Computed values

With DFT (r2SCAN), we obtain for alpha-Ta2C (space group P-3m1) (-1.5% biaxial strain in the (11-20) plane) a N(E) within ~0.2 eV of EF of 0.230 states/eV per atom, a strain energy per atom of 11.45 meV/atom and a mean in-plane stress (negative in compression) of -8.867 GPa.

With AM05, we obtain for MoMn4Ti (space group F-43m, #216) (remark: doubtful: the average over energy may be far from the value at the Fermi level itself, and can even change the other way) a N(E) within ~0.2 eV of EF of 1.602 states/eV per atom.

With rev-vdW-DF2, we obtain for GaBiSe2Te (space group P3m1) (+1.6% biaxial strain in the (0001) plane) a N(E) within ~0.2 eV of EF of 0.095 states/eV per atom.

Calculations on TlPtMnTi (space group F-43m, #216) with DFT (r2SCAN) (remark: doubtful) yield a N(E) within ~0.2 eV of EF of 1.092 states/eV per atom, an avg. Fermi velocity vF of 2.817 10⁵ m/s, a spin polarization ratio near the Fermi energy of -59.06 % and a largest local spin magnetic moment μ_spin of 3.712 μB.

Calculations on Mo2NbSe2Te4 (space group P3m1, #156) with hybrid DFT (HSE06) yield a N(E) within ~0.2 eV of EF of 0.396 states/eV per atom.

With DFT-LDA, we obtain for Al3Ni2Co (space group P4/mmm, #123) a N(E) within ~0.2 eV of EF of 0.480 states/eV per atom.

Calculations on Pt3Ru (space group P4/nmm, #129) (at 5 GPa) with BEEF-vdW yield a N(E) within ~0.2 eV of EF of 1.355 states/eV per atom.

Calculations on Zr4MgN5 (space group Immm, #71) (+1.5% biaxial strain in the (001) plane) with hybrid DFT (HSE06) yield a N(E) within ~0.2 eV of EF of 0.211 states/eV per atom, a strain energy per atom of 8.718 meV/atom and a mean in-plane stress (negative in compression) of 7.814 GPa.

With DFT (PBEsol), we obtain for Ni4Pd5 (space group C2/m, #12) a N(E) within ~0.2 eV of EF of 1.605 states/eV per atom and a largest local spin magnetic moment μ_spin of 0.798 μB.

With DFT (PBEsol), we obtain for BiYLa2Te2 (space group Imm2, #44) (+1.2% uniaxial strain along [001]) a N(E) within ~0.2 eV of EF of 0.555 states/eV per atom, a strain energy per atom of 0.726 meV/atom and a uniaxial stress (tension positive) of 0.589 GPa.

With rSCAN, we obtain for FeTi2LaO6 (space group R3, #146) a N(E) within ~0.2 eV of EF of 0.526 states/eV per atom, a spin polarization ratio near the Fermi energy of -98.05 % and a largest local spin magnetic moment μ_spin of 3.519 μB.

With DFT (PBEsol), we obtain for PdPtNi4Mn2 (space group Pmmm, #47) (+2.25% biaxial strain in the (001) plane) a N(E) within ~0.2 eV of EF of 0.997 states/eV per atom, a spin polarization ratio near the Fermi energy of 7.43 %, a largest local spin magnetic moment μ_spin of 3.382 μB, a strain energy per atom of 8.894 meV/atom and a mean in-plane stress (negative in compression) of 5.211 GPa.